DFT results

LDA gives a sheet of SnHgTeSe (+1.5% uniaxial strain in its plane, at right angles to a shortest lattice vector) a computed VBM–CBM gap of 0.00 eV.